Simulation summary

Calculations on Hf2ZrS6 [C2/m] with PBE+D3(BJ) yield a ΔEf of -1.68 eV atom⁻¹.
With r2SCAN, we obtain for SnPbGe2Se4 [Pm] a directionally averaged hole effective mass (harmonic mean) of 0.438 mₑ.
With PBEsol, we obtain for GdY2N3 [P-3m1] a largest local magnetic moment (spin contribution) of 6.787 μ_B.
Calculations on the (110) surface of CrMnTe2 [P4/mmm] (d_slab = 5.7 Å) with PBE yield a density of electronic states g(E) within roughly 0.2 eV on either side of the Fermi level of 0.604 states/eV per atom, a spin polarisation of the electronic states near the Fermi level of 24.15 % and a largest local magnetic moment (spin contribution) of 4.109 μ_B.